compound  space group  theory  formation enthalpy [eV per atom]
Al2AsSb  P3m1  PET-OMat-S (machine-learned potential)  -0.27
HfCo3B2  P6/mmm  DFT-PBE  -0.59